Calculated properties

Crystal; Symmetry; Theory; Mean plasma energy ħω_p [eV]
ErCoSi2; Cmcm; r2SCAN+rVV10, from the Fermi surface; 4.80